DFT results

PET-OMat-S (machine-learned potential) run on K3SbO4 [P-43n, #218], ε_biax = -3% in the (001) plane finished: energy relative to the unstrained cell = 8.694 meV/atom, mean in-plane stress, positive in tension = -2.295 GPa
PET-OMat-S (machine-learned potential) run on Zr3Ni4Ge2Si2 [Immm], +3% biaxial strain in the (010) plane, other dimensions held finished: energy relative to the unstrained cell = 28.18 meV/atom, mean in-plane stress, positive in tension = 9.541 GPa
MACE-MPA-0 (machine-learned potential) run on manganese(II) oxide [R-3m, #166], ε_biax = -2.4% in the (0001) plane (remark: doubtful) finished: energy relative to the unstrained cell = 13.48 meV/atom, mean in-plane stress, positive in tension = -7.819 GPa
CHGNet 0.3.0 (machine-learned potential) run on Pu2Co [P-62m, #189], ε_biax = +2.4% in the (0001) plane finished: energy relative to the unstrained cell = 4.650 meV/atom, mean in-plane stress, positive in tension = 1.315 GPa
DFT (r2SCAN) run on In6WO12 [R-3, #148], ε_biax = +0.8% in the (10-10) plane finished: energy relative to the unstrained cell = 1.100 meV/atom, mean in-plane stress, positive in tension = 2.003 GPa
non-SCC DFTB (tight binding) run on coesite (silica), -2.4% uniaxial strain parallel to [001] finished: energy relative to the unstrained cell = 2.203 meV/atom, uniaxial stress, positive in tension = -2.618 GPa
SevenNet-0 (machine-learned potential) run on CuAgAl2Te4 [P1, #1], ε_biax = +2% in the (001) plane finished: energy relative to the unstrained cell = 4.541 meV/atom, mean in-plane stress, positive in tension = 1.225 GPa
DFT (r2SCAN) run on Rb2Ag2HfTe4 [C2/m, #12], +2% (001) biaxial strain, out-of-plane dimension fixed finished: energy relative to the unstrained cell = 5.918 meV/atom, mean in-plane stress, positive in tension = 1.440 GPa
DFT (r2SCAN) run on RbCdInI4Br2 [C2], -0.75% biaxial strain in the (001) plane finished: energy relative to the unstrained cell = 0.449 meV/atom, mean in-plane stress, positive in tension = -0.204 GPa
DFT (r2SCAN) run on Hf3Rh2PdAl3 [P-62m, #189], ε_biax = -2% in the (0001) plane (remark: doubtful) finished: energy relative to the unstrained cell = 5.881 meV/atom
MACE-MPA-0 (machine-learned potential) run on BeCdZnSe3 [Imm2], -3.6% uniaxial strain along [010] finished: energy relative to the unstrained cell = 7.467 meV/atom, uniaxial stress, positive in tension = -2.856 GPa
DFT (r2SCAN) run on pyrite-type lead dioxide [Pa-3, #205], ε_biax = +1% in the (001) plane finished: energy relative to the unstrained cell = 1.500 meV/atom, mean in-plane stress, positive in tension = 2.076 GPa
PET-MAD-S 1.6 (machine-learned potential) run on Mo3Ru3Ga2 [R3m, #160], +3% (0001) biaxial strain, out-of-plane dimension fixed finished: energy relative to the unstrained cell = 43.07 meV/atom, mean in-plane stress, positive in tension = 15.22 GPa
DFT (PBEsol) run on GaAl2As3 [P3m1, #156], ε_biax = +3.6% in the (0001) plane (remark: doubtful: two programs disagree under PBEsol) finished: energy relative to the unstrained cell = 27.24 meV/atom
DFT (r2SCAN) run on Si3As4 [P-43m, #215], -3% uniaxial strain parallel to [111] finished: energy relative to the unstrained cell = 8.552 meV/atom, uniaxial stress, positive in tension = -4.229 GPa
SevenNet-l3i5 (machine-learned potential) run on SnSb3 [R-3m, #166], +2% strain along [11-20], no Poisson relaxation finished: energy relative to the unstrained cell = 2.112 meV/atom, uniaxial stress, positive in tension = 1.058 GPa
DFT (r2SCAN) run on Ag3HfF7 [Cm, #8], +1.2% uniaxial strain parallel to [100] finished: energy relative to the unstrained cell = 0.211 meV/atom, uniaxial stress, positive in tension = 0.436 GPa
PET-OMAD-S (machine-learned potential) run on Cs2SiH6 [Fm-3m, #225], -2% uniaxial strain parallel to [001] finished: energy relative to the unstrained cell = 0.405 meV/atom, uniaxial stress, positive in tension = -0.379 GPa
SevenNet-l3i5 (machine-learned potential) run on CrPt7 [I4/mmm, #139], +3% strain along [001], no Poisson relaxation finished: energy relative to the unstrained cell = 10.97 meV/atom, uniaxial stress, positive in tension = 7.244 GPa
SevenNet-0 (machine-learned potential) run on Gd2AgZn [P4/mmm], -1% biaxial strain in the (001) plane finished: energy relative to the unstrained cell = 0.906 meV/atom, mean in-plane stress, positive in tension = -0.599 GPa
DFT (r2SCAN) run on TiRh7 [Fm-3m, #225], ε_biax = +1% in the (110) plane finished: energy relative to the unstrained cell = 4.794 meV/atom, mean in-plane stress, positive in tension = 5.413 GPa
PET-OMat-S (machine-learned potential) run on Sc5Co [C2/m], +0.5% biaxial strain in the (001) plane finished: energy relative to the unstrained cell = 0.389 meV/atom, mean in-plane stress, positive in tension = 0.568 GPa
DFT (r2SCAN) run on tetragonal zircon bismuth vanadate [I4_1/amd, #141], +0.75% uniaxial strain parallel to [001] finished: energy relative to the unstrained cell = 0.495 meV/atom, uniaxial stress, positive in tension = 1.600 GPa
MACE-MPA-0 (machine-learned potential) run on YScSe [P4/nmm, #129], ε_biax = +0.8% in the (001) plane finished: energy relative to the unstrained cell = 1.359 meV/atom, mean in-plane stress, positive in tension = 1.224 GPa